First-principles data

Formula, Space group, Method, Plasma frequency [eV], Root-mean-square Fermi velocity [×10⁵ m/s], Product of electrical resistivity ρ and carrier mean free path λ [×10⁻¹⁶ Ω m²], "ωp,min [eV]", Maximum Drude plasma frequency [eV], Resistivity–mean free path product along the best axis [×10⁻¹⁶ Ω m²]
Cu₃Zn₂Al₈, Cmmm, DFT-r2SCAN, 5.46, 8.02, 14.4, 5.35, 5.53, 14.0